Pb4SnSe2Te3 (R-3m) ((0001) plane strained biaxially by +2.25%, remaining dimensions unchanged) was studied in r2SCAN, where its energy relative to the unstrained cell equals 9.804 meV/atom and its mean in-plane stress, positive in tension equals 2.096 GPa.

Ga2AlB2N5 (R3m) was studied in LAK, where its mean electron mass equals 0.44 m_e.